DFT results

V<sub>Al</sub>-Ga<sub>Al</sub> in α-Al<sub>2</sub>O<sub>3</sub> (R-3c) (charge -2, spin 1/2, about C1 symmetry, nucleus: O with 4 Al at 1.86 to 2.04 Å, 2.48 Å from the atom with the most spin) was studied in r2SCAN on HSE06 geometries, where its e²qQ/h for ¹⁷O equals -0.96 MHz and its spin-up minus spin-down electron count in the atom's Voronoi cell equals 0.136 electrons. F on O's site next to a vacancy of Y in cubic Y2O3 (Ia-3) (charge -1, spin 1/2, on the Y site with 6 O at a mean 2.28 Å, about C1 symmetry, nucleus: O with 3 Y at 2.15 to 2.21 Å, 3.19 Å from the atom with the most spin) was studied in r2SCAN on HSE06 geometries (remark: this charge is never the stable one), where its e²qQ/h for ¹⁷O equals -1.82 MHz and its spin-up minus spin-down electron count in the atom's Voronoi cell equals 0.044 electrons. Within r2SCAN on HSE06 geometries, Ga on Ge's site next to Si on Ge's site in rutile GeO2 (P42/mnm) (charge +1, spin 1, about Cs symmetry, nucleus: O with 1 Si at 1.85 Å, 1 Ge at 2.07 Å and 1 Ga at 2.10 Å, 3.09 Å from the atom with the most spin) is found to have an e²qQ/h for ¹⁷O of -7.12 MHz and a spin-up minus spin-down electron count in the atom's Voronoi cell of 0.620 electrons. Ti<sub>Hf</sub>-C<sub>O</sub> in HfZrO<sub>4</sub> (Pc) (polar orthorhombic phase, Hf and Zr in alternate (001) planes, charge -1, spin 1/2, on the O site with 2 Hf and 1 Zr at a mean 2.11 Å, about C1 symmetry, nucleus: O with 1 Hf at 2.07 Å, 2 Zr at 2.08 to 2.19 Å and 1 Ti at 2.42 Å, 2.79 Å from the atom with the most spin) was studied in r2SCAN on HSE06 geometries (remark: this charge is never the stable one), where its e²qQ/h for ¹⁷O equals -1.45 MHz and its spin-up minus spin-down electron count in the atom's Voronoi cell equals 0.034 electrons. Sc on Zr's site next to Ta on Zr's site in monoclinic ZrO2 (P21/c) (charge +1, spin 1/2, about C1 symmetry, nucleus: O with 3 Zr at 2.06 to 2.16 Å, 2.73 Å from the atom with the most spin) was studied in HSE (remark: the sign means little, as η is near 1), where its e²qQ/h for ¹⁷O equals 0.56 MHz and its asymmetry parameter of the electric-field-gradient (EFG) tensor equals 0.92. Within r2SCAN on HSE06 geometries, V<sub>O</sub>-Ti<sub>Hf</sub> in HfO<sub>2</sub> (Pca2<sub>1</sub>) (charge +1, spin 1/2, on the O site with 4 Hf at a mean 2.18 Å, about C1 symmetry, nucleus: O with 3 Hf at 2.03 to 2.13 Å, 2.99 Å from the atom with the most spin) (remark: the electron may be partly the host's own) is found to have an e²qQ/h for ¹⁷O of 1.57 MHz and a spin-up minus spin-down electron count in the atom's Voronoi cell of 0.005 electrons. V<sub>Mg</sub>-Na<sub>Mg</sub> in MgO (charge -1, spin 1, about C2v symmetry, nucleus: O with 6 Mg at 2.09 to 2.16 Å, 2.78 Å from the atom with the most spin, mean of 2 alike) was studied in r2SCAN on HSE06 geometries, where its e²qQ/h for ¹⁷O equals -1.31 MHz and its spin-up minus spin-down electron count in the atom's Voronoi cell equals 0.077 electrons. Within r2SCAN on HSE06 geometries, the point defect Cd<sub>Ti</sub> in antiferrodistortive SrTiO<sub>3</sub> (charge -1, spin 1/2, about C1 symmetry, nucleus: O with 1 Ti at 1.91 Å, 1 Cd at 2.22 Å and 2 Sr at 2.45 to 2.51 Å, 2.24 Å from the atom with the most spin) (remark: this charge is never the stable one; some of the distortion may be the host's own) is found to have an e²qQ/h for ¹⁷O of -8.01 MHz and a spin-up minus spin-down electron count in the atom's Voronoi cell of 0.393 electrons. Within r2SCAN on HSE06 geometries, Na<sub>i</sub>-Zr<sub>Si</sub> in α-quartz SiO<sub>2</sub> (P3<sub>2</sub>21) (charge 0, spin 1/2, about C1 symmetry, nucleus: O with 1 Si at 1.58 Å, 1 Zr at 2.06 Å and 1 Na at 2.14 Å, 2.06 Å from the atom with the most spin) (remark: this charge is never the stable one) is found to have an e²qQ/h for ¹⁷O of -3.27 MHz and a spin-up minus spin-down electron count in the atom's Voronoi cell of 0.047 electrons. Within DD-PBE0 on HSE06 geometries, Ti on Hf's site next to a vacancy of O in HfSiO4 (I41/amd) (charge +1, spin 1/2, about Cs symmetry, nucleus: O with 1 Si at 1.62 Å, 1 Ti at 2.07 Å and 1 Hf at 2.29 Å, 2.07 Å from the atom with the most spin, mean of 2 alike) (remark: the sign means little, as η is near 1) is found to have an e²qQ/h for ¹⁷O of -3.05 MHz. Within PBEsol on HSE06 geometries, H<sub>i</sub>-F<sub>O</sub> in zircon (ZrSiO<sub>4</sub>) (charge +1, spin 1/2, about C1 symmetry, nucleus: O with 1 Si at 1.61 Å and 2 Zr at 2.21 to 2.23 Å, 2.21 Å from the atom with the most spin) (remark: this charge is never the stable one; the sign means little, as η is near 1) is found to have an e²qQ/h for ¹⁷O of -2.39 MHz. Within r2SCAN on HSE06 geometries, V<sub>O</sub>-Sr<sub>La</sub> in A-La<sub>2</sub>O<sub>3</sub> (charge 0, spin 1/2, on the O site with 6 La at a mean 2.73 Å, about Cs symmetry, nucleus: O with 4 La at 2.30 to 2.45 Å, 2.3 Å from the atom with the most spin) is found to have an e²qQ/h for ¹⁷O of -0.43 MHz and a spin-up minus spin-down electron count in the atom's Voronoi cell of 0.006 electrons. Within r2SCAN on HSE06 geometries, Te on O's site in beta-Ga2O3 (C2/m) (charge +1, spin 1/2, on the O site with 3 Ga at a mean 1.91 Å, about Cs symmetry, nucleus: O with 3 Ga at 1.85 to 1.94 Å, 3.26 Å from the atom with the most spin, mean of 2 alike) (remark: this charge is never the stable one) is found to have an e²qQ/h for ¹⁷O of 6.60 MHz and a spin-up minus spin-down electron count in the atom's Voronoi cell of 0.033 electrons. The point defect C<sub>O</sub> in bixbyite In<sub>2</sub>O<sub>3</sub> (charge +3, spin 1/2, about C1 symmetry, nucleus: O with 4 In at 2.16 to 2.24 Å, 3.35 Å from the atom with the most spin) was studied in r2SCAN on HSE06 geometries (remark: this charge is never the stable one), where its e²qQ/h for ¹⁷O equals 1.51 MHz and its spin-up minus spin-down electron count in the atom's Voronoi cell equals 0.059 electrons. Within r2SCAN on HSE06 geometries, S on O's site next to a vacancy of Zn in wurtzite ZnO (P63mc) (charge +1, spin 1/2, about C1 symmetry, nucleus: O with 3 Zn at 1.94 to 1.96 Å, 2.44 Å from the atom with the most spin) is found to have an e²qQ/h for ¹⁷O of -2.81 MHz and a spin-up minus spin-down electron count in the atom's Voronoi cell of 0.273 electrons.